Simulation summary

GGA-PBE run on ZrMo2O8 [#15], under uniaxial strain of -2% in the [100] direction finished: longest center-to-vertex distance in the Zr coordination polyhedron = 2.324 angstrom, avg. transverse strain εT = 1.095 %